Calculated properties

formula & symmetry & functional & VRH shear modulus G [GPa] & E$_{Hill}$ [GPa] & elastic tensor component C$_{11}$ [GPa] & elastic tensor component C$_{12}$ [GPa] & elastic tensor component C$_{13}$ [GPa] & elastic tensor component C$_{33}$ [GPa] \\
\hline
CaBi$_{2}$HfO$_{6}$ & R3 & MACE-MPA-0 (machine-learned potential) & 29.89 & 80.13 & 154.4 & 101.1 & 43.01 & 107.8 \\